{"formula": "RuSi", "sg": "Pm-3m", "case": "Al migration by the vacancy mechanism, on Si's site, paired with a vacancy of Si", "xc": "optB86b-vdW on r2SCAN geometries", "remark": "not checked against measurements; activation energies built on it missed their lab check", "migration barrier in all three dimensions [eV]": 2.35, "maximum saddle-point energy of the dopant-moving jumps, with the lowest dopant–vacancy pair as zero [eV]": 2.35}
{"formula": "zinc-blende CdTe", "sg": "F-43m", "case": "Zn on Cd's site, neutral", "xc": "HSE06 (partly with r2SCAN force constants) + T-matrix", "remark": "not checked against measurements; a lower structure may have been missed; this charge state may not be the stable one", "lowest resonance frequency of phonon scattering from scattering phase shifts, sharp and broad resonances alike [THz]": 1.7}
{"formula": "amorphous In-Ga-Zn oxide (In:Ga:Zn = 1:2:1)", "case": "O atom (neighbours Ga at 1.82 Å (which has 4 O), Ga at 1.85 Å (4 O), Zn at 1.97 Å (4 O)), defect-free, quenched sample 5, 1 eV broadening, energy scale calibrated to ZnO's measured peak", "xc": "LAK with a full core hole on r2SCAN geometries", "remark": "not checked against measurements; a learned potential made the glass", "O K-edge absorption intensity at the top of peak 1 of 3 (as a cross section) [Mb]": 0.99, "oxygen K-edge photoabsorption cross section at peak 2 of 3 [Mb]": 0.92, "O K-edge XANES peak cross-section (peak 3 of 3) [Mb]": 0.46}
{"formula": "the reaction RhF6* → RhF5* + F* on Rh(111) precovered with 23.8 B per nm²", "case": "1.01 nm² cell", "xc": "rev-vdW-DF2", "remark": "this method missed its lab check on clean surfaces' barriers; the surface itself rearranges; the layer rearranges into a lower form than its reference; an adsorbed state may be short-lived; the layer has a lower arrangement that the search missed; counts from the reactant's rearranged layer", "energy barrier for the surface reaction from the adsorbed initial state [eV]": 0.09}
{"formula": "amorphous GaZnO_x (Ga/Zn = 2/1)", "case": "O atom (bonded to 3 Ga; 3.29 Å from the defect) at an O vacancy holding two H (charge +2; as one H on metal and a hydroxyl; the missing O was bonded to 2 Ga and 2 Zn; nearest metals Ga at 1.9 Å, Zn at 1.9 Å, Ga at 2.4 Å, Zn at 2.5 Å and Zn at 3.3 Å)", "xc": "HSE06 on r2SCAN geometries", "remark": "such values missed their lab check; a learned potential made the glass", "¹⁷O C_Q [MHz]": 7.50}
{"formula": "isolated Os adatom on the bare GaN(10-10) surface", "xc": "PBEsol", "remark": "the same calculation in r2SCAN+rVV10 missed its lab check on metal adatoms; the adatom is metastable, as it's lower once it enters or rearranges the surface; functionals disagree on its spin", "energy change on adsorbing an isolated atom on the surface (negative if bound) [eV]": -4.441}
{"formula": "clean tantalum (110) surface", "case": "ordered monolayer of the phosphonic acid C4H11O3P (R-PO(OH)2 → RPO3H* + ½ H2, R = butyl), surface density 3.72 molecules per nm², 2 in each cell", "xc": "optB88-vdW on rev-vdW-DF2 geometries", "remark": "this kind of calculation missed its lab check; such changes were mostly too negative; noisy by about 0.05 eV", "work function shift ΔΦ on coating [eV]": -2.73}
{"formula": "hydroxylated monoclinic HfO2(-111), with 2.3 terminal OH and 2.3 bridging OH per nm²", "case": "reaction O-H* + NbCl5 → O-NbCl4* + HCl (first ligand exchange), slab area 1.31 nm² per cell", "xc": "rev-vdW-DF2//r2SCAN+rVV10", "remark": "not checked against measurements; a surface atom is also pulled from its site; other bonds change too", "energy of the separated products relative to the separated reactants [eV]": -1.35, "volatile by-product desorption energy [eV]": 0.63}
{"formula": "H-containing O vacancy near the interface of Al2O3 on an As-terminated In0.5Ga0.5As(001) surface", "case": "2.8 Å inside the amorphous Al2O3 layer from interface 1, the top As-terminated (001) In0.5Ga0.5As face", "xc": "r2SCAN", "remark": "one site in one model; a metastable level in HSE06; the glass itself may hold the carrier; includes a wider rearrangement of the stack; the same calculation in HSE06 missed its lab check", "trap energy E_T − E_V for the 0/-1 transition, with respect to the In0.5Ga0.5As valence band [eV]": 0.00}
{"formula": "amorphous HfF4", "case": "ligand transfer F* + SiBr4 → Br* + SiFBr3, which hands Br to a top Hf atom (originally bonded to 6 F), 1.39 nm² cell", "xc": "RPBE//r2SCAN+rVV10", "remark": "r2SCAN+rVV10 missed its lab check on barriers; one site of one small amorphous model", "barrier height measured from the adsorbed state [eV]": 0.50, "saddle-point energy relative to the separated reactants [eV]": 1.22, "reverse barrier from the adsorbed products [eV]": 0.54, "overall activation barrier including product desorption (maximum energy increase from any state to a subsequent one) [eV]": 1.22}
{"formula": "rhombohedral yttrium oxyfluoride", "case": "Ni_i", "xc": "G₀W₀@r2SCAN + r2SCAN relaxation energies", "remark": "a lower state may be missing; less sure for a partly filled d or f shell; an unsure finite-size correction; the carriers may be the host's own; a charge may not be stable; the host's gap may be too narrow; not converged with the cell's size; not checked against measurements", "(+3/+4) defect level above the top of the valence band [eV]": 0.76}
{"formula": "reaction AlH2(acac)* → AlH(acac)* + H* on Al-terminated Ni2Al3(10-11)", "case": "acac: acetylacetonate", "xc": "rev-vdW-DF2", "remark": "this method missed its lab check", "E_TS relative to the gas-phase reactant [eV]": -2.60}